DFT results

Task: estimate the r²SCAN+rVV10 with HSE06 band edges result for a W-on-Ga substitution (W_{Ga}) in ordered Ga0.5Al0.5Sb (space group P-4m2) (atomically ordered alloy, growth limit most favourable to defect formation, tungsten and gallium chemical potentials of 0 and -0.41 eV, respectively, measured from the elements) (remark: not checked against measurements).
Answer: defect formation energy at the valence band maximum (q = +1) 3.04 eV, defect formation energy at the valence band maximum (q = 0) 3.72 eV, defect formation energy at the valence band maximum (q = -1) 4.83 eV, defect formation energy at the valence band maximum (q = -2) 6.44 eV and midgap formation energy 3.58 eV

Task: estimate the r²SCAN result for zinc(II) oxide (ZnO) (space group P6_3mc) (wurtzite, equibiaxial tensile strain in the (10-10) plane, out-of-plane stress relaxed).
Answer: initial biaxial modulus 190 GPa

Task: estimate the DD-r²SCAN result for the W-Sr pair (W_{Hf}–Sr_{Hf}) in ordered Hf0.5Zr0.5O2 (space group Pc) (alloy with ordered site occupancies, energetically preferred defect structure taken separately for each charge) (remark: not checked against measurements).
Answer: relaxation volume for q = -1, EF at the VBM 10.1 Å3 and relaxation volume of the defect with charge -1, electron chemical potential at the CBM 7.9 Å3

Task: estimate the r²SCAN on r²SCAN+rVV10 geometries result for a surface Ir atom (bonded to 9 Ir, and to Co of the adsorbate; 1.2 Å below the adsorbate-free surface's top heavy atom) beside intact adsorbed CoCp(CO)2 on (2×2)-O_fcc/Ir(111) at θ_O = 0.25 (surface concentration Γ = 0.98 nm⁻²) (remark: at best metastable, as a reacted form is lower; a bond of the surface opens).
Answer: Bader charge on Ir in the ground state -0.08 e and Ir Bader charge (core-hole state, incl. hole charge) -0.24 e

Q: What does HSE06 on r²SCAN geometries give for an O atom (bonded to 1 In, 1 Ga and 1 Zn at 1.84 to 2.19 Å) in amorphous multicomponent oxide with In, Ga and Zn cations in a mole ratio of 2:3:1 (sample 8, generated by quenching, no defect introduced) (remark: such values missed their lab check; a learned potential made the glass)?
A: The ¹⁷O quadrupole coupling constant (C_Q) is 4.18 MHz.

Q: What does RPBE//rev-vdW-DF2 give for the reaction Rh(cod)(Cp)* + O* → Rh(cyclo[CCH2CH2CHCHCH2CH2CH])(Cp)* + OH* on Rh(211) precovered with 7.9 O per nm² (1.78 nm² cell, cod: 1,5-cyclooctadiene) (remark: the barrier may be too high, as the path starts above the reactants' lowest state; the surface itself rearranges; the layer rearranges into a higher form than its reference, and a lower one may exist; the clean surface's cell may differ in width)?
A: The coverage-induced shift of the transition-state energy from its clean-surface value, both relative to the gas phase is 3.52 eV.

Task: estimate the LAK ΔSCF on r²SCAN geometries result for a Ga atom (neighbours O at 1.81, 1.83, 1.91 and 1.95 Å; nearest metal Zn at 2.96 Å; 3.86 Å from the defect) at interstitial H (charge +1; as a hydroxyl; nearest metals Ga at 2.3 Å, Ga at 2.4 Å, Zn at 2.5 Å, Zn at 2.9 Å and Ga at 3.1 Å) in amorphous multicomponent oxide with In, Ga and Zn cations in a mole ratio of 1:3:2 (remark: not checked against measurements; a learned potential made the glass; includes a lasting rearrangement of the glass; without the cell's charged background, about 0.2 eV higher per unit of positive charge).
Answer: Ga 2p chemical shift in binding energy, referenced to the average of all Ga sites in the defect-free film 0.36 eV

Task: estimate the PBEsol + Landauer transport result for the fcc-Ir(111)/melt-quenched-Ti3SiN4/fcc-Ir(111) stack with a barrier of about 10 Å (most stable of 3 small sampled cells, bottom-to-top order, close-packed rows aligned, the two electrodes aligned) (remark: the same calculation in r2SCAN missed its lab check on sharp joins of pure metals; a learned potential made the glass; the film has at least partly crystallized).
Answer: resistance–area product (RA) 10.2 fΩ m², mean probability of electron backscattering at the interface 95.1 % and area-normalized Landauer conductance 0.09364 ×10¹⁵ S/m²

Task: estimate the rev-vdW-DF2 result for cyclo[C(CH2)CHCHCHCH] adsorbed on Al-terminated D023-ZrAl3(110) (remark: this method missed its lab check).
Answer: adsorption energy E_ads (negative = bound) -1.98 eV and formation energy ΔEf with respect to gaseous CH4 and H2 5.86 eV

Task: estimate the r²SCAN result for a defect pair of the H interstitial and a vanadium-on-Si substitution in 4H-silicon carbide (at the h site of Si, total magnetic moment 2 μ_B for q = 0 and 1 μ_B for q = -1, metastable configuration for q = 0) (remark: a lower electronic state was found; the carrier moves to other atoms on the way, and a lower barrier may exist; one vibration describes it poorly; from an extrapolated curve; such barriers missed their lab check, and real ones can be far lower).
Answer: Eb (Marcus), hole capture, q = -1 0.00 eV

Q: What does PBEsol ΔSCF on HSE06 geometries give for an N atom (bonded to 3 Si at 1.68 to 1.77 Å; bonded to the added Si; 6.5 Å into the amorphous Si3N4 from the other interface) at interstitial Si (charge 0; 6.6 Å into the amorphous Si3N4 from the interface) in a stack of SiO2/Si3N4 interface (remark: atoms' shifts narrowly missed their lab check; one small model of the interface; includes a wider rearrangement of the stack; a bond of the stack has broken)?
A: The final-state contribution to the N 1s core-level shift relative to the same atom without the defect is -0.42 eV.

Task: estimate the PBEsol ΔSCF on r²SCAN+rVV10 geometries result for a surface O atom (bonded to 3 Hf, and to Ti of the adsorbate; 1.2 Å below the adsorbate-free surface's top heavy atom) beside intact adsorbed TiF4 on hydroxylated monoclinic HfO2(-111), with 2.3 terminal OH and 2.3 bridging OH per nm² (coverage 0.76 per nm²) (remark: its lab check passed, but had no case like this).
Answer: O 1s core ionization energy (relative to the vacuum level of the surface with no adsorbate, calibrated using one experimental peak) 535.55 eV and O 1s CLS relative to the substrate component 0.20 eV